DFT results

We ran HSE06 (relaxed in HSE06) on oxygen interstitial defect in a-Ga-Zn-O, Ga/Zn = 1/5 (site that at defect charge 0 hosts a peroxo group, with two O–Zn bonds of 1.99 and 2.02 Å from one O and two of 2.05 and 2.12 Å from the other) (remark: a learned potential made the glass; not checked against measurements, and a related check on crystals missed; the RPA puts such levels lower in energy; one site in one model) and found that its E_CBM - E(0/-2) is 1.23 eV.
When the Si-O bond-breaking step in wet etching of SiO₂ (modeled by the SiF₃-OSi(OH)F₂ cluster) by liquid water (extra explicit H2O: 3, medium: pure water, mechanism: associative) is calculated with PBE0-D3(BJ)/SMD//B3LYP-D4 (remark: this method missed its lab check; the change with temperature is unreliable), the base-10 logarithm of the per-bond Eyring rate (s⁻¹) in neat water at 80 °C is 8.8 and the base-10 logarithm of the per-bond Eyring rate (s⁻¹) in neat water at 160 °C is 7.8.
When the reaction Hf(NMe2)4 → HfC8H24N4(H)* (in which the surface's O-H bond parts, with what it took from the surface in brackets; Hf(NMe2)4 = tetrakis(dimethylamido)hafnium) at a full inhibitor layer of iodoethane (bound by EtI → C2H5* + I*; 1.7 per nm²), less one molecule per cell, on amorphous HfO2 with 6.7 OH per nm² (1.19 nm² cell, gas at 10 Pa) is calculated with transition-state theory on optB88-vdW//r²SCAN+rVV10 (remark: not checked against measurements; one patch of a glass that a learned potential made; the product can fall back, so it assumes a further step that takes 1 s; with estimated vibrations), the log10 of the net rate per site in s⁻¹ at 150 °C, for this reaction in the absence of competing ones is 4.1, the log10 of the net rate per site in s⁻¹ at 250 °C, for this reaction in the absence of competing ones is 0.2 and the log10 of the net rate per site in s⁻¹ at 350 °C, for this reaction in the absence of competing ones is -3.2.
We ran r²SCAN+rVV10 + spin-orbit coupling on S_Ga in free-standing monolayer GaS (remark: such values missed their lab check) and found that its E(-1/-2) - E_VBM is 2.91 eV, its E_CBM - E(-1/-2) is -0.11 eV and its (-1/-2) charge transition level relative to the vacuum level is -3.58 eV.
When Pd1 Ta1 (P4/nmm) (structure optimized with r2SCAN) is calculated with PBEsol + Boltzmann transport with a constant mean free path (remark: the same calculation in r2SCAN missed its lab check; a component's sign depends on the scattering that is assumed; so anisotropic that a polycrystal's value can lie far from the mean), the ordinary low-field Hall coefficient RH for B ∥ a at 295 K (negative for electrons) is 0.073 ×10⁻¹⁰ m³/C, the low-field ordinary Hall coefficient RH at 295 K for B ∥ c is -0.679 ×10⁻¹⁰ m³/C and the orientation-averaged normal Hall coefficient at 295 K (low field, negative for n-type conduction) is -0.177 ×10⁻¹⁰ m³/C.
We ran ωB97X-D3(BJ) on gaseous Hf(CH2Ph)Cl3 (name: (benzyl)trichlorohafnium) and found that its ZPE is 3.324 eV.
When a free-standing fluorite-type CeO₂ (Fm-3m) nanosheet with (110) faces and 8 cation layers (bare slab, in-plane cell relaxed, areas from the unrelaxed cell) is calculated with r²SCAN+rVV10 (remark: not checked against measurements), the mean nearest-neighbor cation–anion distance in cation layer 1 from the surface (two-face average) is 2.268 Å, the mean nearest-neighbor cation–anion distance in cation layer 2 from the surface (two-face average) is 2.347 Å, the mean nearest-neighbor cation–anion distance in cation layer 3 from the surface (two-face average) is 2.343 Å and the mean nearest-neighbor cation–anion distance in cation layer 4 from the surface (two-face average) is 2.345 Å.
When the surface reaction AlCl₂I* → AlCl₂* + I* on the Al-terminated γ-TiAl(110) surface is calculated with harmonic transition-state theory on RPBE//rev-vdW-DF2 (remark: the saddle is mainly another motion than the bond's breaking), the log₁₀ of the forward rate constant kf (s⁻¹) at 200 °C is 11.5, the log₁₀ of the forward rate constant kf (s⁻¹) at 300 °C is 11.7, the log₁₀ of the forward rate constant kf (s⁻¹) at 400 °C is 11.8, the log10(k_rev/s⁻¹) at 300 °C, per site at unit coverages is 10.7 and the log10 of the reaction probability per gas-surface collision at 300 °C is 0.0.
When an O atom (bonded to 1 In and 2 Ga; 3.88 Å from the defect) at an O vacancy holding one H (charge +1; as H on metal; the missing O was bonded to 2 In and 1 Zn; nearest metals In at 1.7 Å, In at 2.4 Å, Ga at 3.1 Å, Zn at 3.3 Å and In at 3.6 Å) in low-density non-crystalline InGaZnO₄ (mass density 4.75 g/cm³) is calculated with LAK on r²SCAN geometries (remark: such values missed their lab check; a learned potential made the glass), the ¹⁷O quadrupole coupling C_Q (eQV_zz/h) is 4.94 MHz.
We ran rev-vdW-DF2 on CCH2CH2CCCH2CHC adsorbed on Ir(211) (remark: this method missed its lab check) and found that its formation energy relative to CH₄(g) and H₂(g) is 6.05 eV.
When dissociative electron ionisation of an isolated SiFCl₂Br molecule giving neutral SiFClBr, Cl⁺ and 2 outgoing electrons is calculated with CCSD(T)//ωB97X-D3(BJ) (remark: not checked against measurements), the 0 K thermochemical threshold energy is 17.66 eV.
When the aqueous ligand substitution [Hf(OH)₄(H₂O)₂] + C₂H₄O₃ → [Hf(C₂H₂O₃)(OH)₂(H₂O)₃] + H₂O (ligand, in any protonation state: glycolate) is calculated with ωB97M-V/SMD//B3LYP-D4 with 12 explicit outer waters plus a DLPNO-CCSD(T) correction found without them (remark: not checked against measurements, and ωB97M-V/SMD's mean absolute error on binding constants is 1.8 log units), the log10 equilibrium constant (25 °C) is 8.4.